Simulation summary

| formula | symmetry | case | functional | remark | result | lab value |
|---|---|---|---|---|---|---|
| ordered Mg₀.₅Zn₀.₅O | P3m1, trigonal | (112̄0) slab, t_film = 6.6 Å | LDA | - | calculated band gap 2.06 eV | Mg0.5Zn0.5O (alloy): band gap 4.5 eV (film, metastable solid solution) |
| TaMoS₃Se | P3m1, trigonal | As at the S position (As_S) (site 2 of 3), 16.7% As doping | LDA | doubtful | density of states within about 0.4 eV of the Fermi level 0.541 states/eV per atom | - |